Simulation summary

wurtzite AlN in P63mc, Li on Al's site next to Ti on Al's site, charge +1, spin 1, about C1 symmetry, nucleus: Li with 4 N at 1.91 to 2.28 Å, part of the defect, 2.16 Å from the atom with the most spin by HSE06 (remark: the ground state is unsure) -> ⁷Li Fermi contact coupling A_iso -3.07 MHz, dipolar HFCC A_dip of ⁷Li (A∥ = A_iso + 2A_dip) -1.67 MHz, ⁷Li quadrupolar coupling constant C_Q 0.36 MHz, EFG asymmetry parameter η 0.46, Voronoi atomic spin population ρ 0.073 electrons, s-projected spin magnetization within the atom's PAW sphere -0.001 electrons